C interstitial at the asymmetric 86° (8 -9 1 5)/(4 -3 -1 -15) grain boundary in hcp Ru, rank 62 among 84 sites, lowest MLIP energy first, solute density 0.97 nm⁻² by GGA-PBEsol (remark: not checked against measurements) -> ΔE_seg (reference: solute at its most stable site in bulk Ru, negative = favourable) -0.03 eV